Al₇Ba₂Ge in P4̄m2, tetragonal | DFT (r2SCAN) | free-carrier plasma energy without interband screening: 4.33 eV | minimum unscreened ħω_p over polarizations: 1.52 eV | lowest plasmon excitation energy: 12.17 eV | solar-weighted absorptance of an optically thick sample: 39 % | T_vis of a 10 nm film: 15 % | spectral width of the indefinite-permittivity range: 0.04 eV
Ga₁₂FeHo₄ in Im3̄m, cubic | DFT (r2SCAN) | free-carrier plasma energy without interband screening: 4.08 eV | lowest plasmon excitation energy: 14.57 eV | −ε′/ε″ (633 nm): 0.17 | solar-weighted absorptance of an optically thick sample: 33 % | T_vis of a 10 nm film: 16 % | mean imaginary dielectric constant ε₂ due to interband transitions at wavelengths of 800 to 2500 nm: 54
Ga₂RhMg₈ in C2/m, monoclinic | DFT (r2SCAN) | free-carrier plasma energy without interband screening: 5.07 eV | minimum unscreened ħω_p over polarizations: 4.75 eV | lowest plasmon excitation energy: 12.46 eV | −ε′/ε″ (633 nm): 0.44 | solar-weighted absorptance of an optically thick sample: 31 % | T_vis of a 10 nm film: 16 %
InZnCuTi in Pmmm, orthorhombic | DFT (r2SCAN) | free-carrier plasma energy without interband screening: 3.19 eV | minimum unscreened ħω_p over polarizations: 2.92 eV | lowest plasmon excitation energy: 13.56 eV | −ε′/ε″ (633 nm): 0.00 | solar-weighted absorptance of an optically thick sample: 45 % | T_vis of a 10 nm film: 37 %
calcium diantimonide (CaSb₂) in Cmcm, orthorhombic | r2SCAN+rVV10 | free-carrier plasma energy without interband screening: 4.75 eV | minimum unscreened ħω_p over polarizations: 1.52 eV | lowest plasmon excitation energy: 14.48 eV | −ε′/ε″ (633 nm): 0.23 | solar-weighted absorptance of an optically thick sample: 37 % | T_vis of a 10 nm film: 32 %
Ag₄IrMg₅ in P4/mmm, tetragonal | DFT (r2SCAN) | free-carrier plasma energy without interband screening: 6.81 eV | minimum unscreened ħω_p over polarizations: 6.66 eV | lowest plasmon excitation energy: 7.91 eV | −ε′/ε″ (633 nm): 0.83 | solar-weighted absorptance of an optically thick sample: 23 % | T_vis of a 10 nm film: 25 %
Ni2ZnGa in P4/mmm | DFT (r2SCAN) | free-carrier plasma energy without interband screening: 6.59 eV | minimum unscreened ħω_p over polarizations: 5.87 eV | lowest plasmon excitation energy: 15.78 eV | −ε′/ε″ (633 nm): 0.46 | solar-weighted absorptance of an optically thick sample: 38 % | T_vis of a 10 nm film: 39 %
BiRh₃Mg₃ in R3̄m, rhombohedral | DFT (r2SCAN) | free-carrier plasma energy without interband screening: 3.54 eV | minimum unscreened ħω_p over polarizations: 3.46 eV | lowest plasmon excitation energy: 12.21 eV | −ε′/ε″ (633 nm): 0.19 | solar-weighted absorptance of an optically thick sample: 42 % | T_vis of a 10 nm film: 26 %
Zn₈CuIr₂ in Immm, orthorhombic | DFT (r2SCAN) | free-carrier plasma energy without interband screening: 5.31 eV | minimum unscreened ħω_p over polarizations: 4.38 eV | lowest plasmon excitation energy: 14.83 eV | −ε′/ε″ (633 nm): 0.44 | solar-weighted absorptance of an optically thick sample: 35 % | T_vis of a 10 nm film: 25 %
SnRh₄Y₅ in P4/mmm, tetragonal | DFT (r2SCAN) | free-carrier plasma energy without interband screening: 3.88 eV | minimum unscreened ħω_p over polarizations: 3.27 eV | lowest plasmon excitation energy: 11.60 eV | −ε′/ε″ (633 nm): 0.28 | solar-weighted absorptance of an optically thick sample: 41 % | T_vis of a 10 nm film: 37 %
TiFeRuIr in F-43m | DFT (r2SCAN) | free-carrier plasma energy without interband screening: 3.38 eV | lowest plasmon excitation energy: 20.55 eV | solar-weighted absorptance of an optically thick sample: 42 % | T_vis of a 10 nm film: 14 % | mean imaginary dielectric constant ε₂ due to interband transitions at wavelengths of 800 to 2500 nm: 32
Pt₂Ni₅Fe in I4/mmm, tetragonal | DFT (r2SCAN) | free-carrier plasma energy without interband screening: 5.81 eV | minimum unscreened ħω_p over polarizations: 5.06 eV | −ε′/ε″ (633 nm): 0.60 | solar-weighted absorptance of an optically thick sample: 28 % | T_vis of a 10 nm film: 17 % | spectral width of the indefinite-permittivity range: 0.00 eV
PtPdRuNb in Pmmm, orthorhombic | DFT (r2SCAN) | free-carrier plasma energy without interband screening: 4.70 eV | minimum unscreened ħω_p over polarizations: 4.12 eV | lowest plasmon excitation energy: 9.17 eV | solar-weighted absorptance of an optically thick sample: 35 % | T_vis of a 10 nm film: 9 % | spectral width of the indefinite-permittivity range: 0.00 eV
Pt₅Pd₂La₂Sb in P4/mbm, tetragonal | DFT (r2SCAN) | free-carrier plasma energy without interband screening: 2.36 eV | minimum unscreened ħω_p over polarizations: 2.29 eV | lowest plasmon excitation energy: 11.69 eV | solar-weighted absorptance of an optically thick sample: 43 % | T_vis of a 10 nm film: 19 % | spectral width of the indefinite-permittivity range: 0.00 eV
Ac2Al3Si in Pmm2 | DFT (r2SCAN) | free-carrier plasma energy without interband screening: 3.18 eV | minimum unscreened ħω_p over polarizations: 2.79 eV | lowest plasmon excitation energy: 12.44 eV | solar-weighted absorptance of an optically thick sample: 48 % | T_vis of a 10 nm film: 27 % | spectral width of the indefinite-permittivity range: 0.00 eV
Sr2Pt4AgGe3 in P-4m2 | DFT (r2SCAN) | free-carrier plasma energy without interband screening: 4.55 eV | minimum unscreened ħω_p over polarizations: 3.74 eV | lowest plasmon excitation energy: 12.87 eV | −ε′/ε″ (633 nm): 0.60 | solar-weighted absorptance of an optically thick sample: 39 % | T_vis of a 10 nm film: 40 %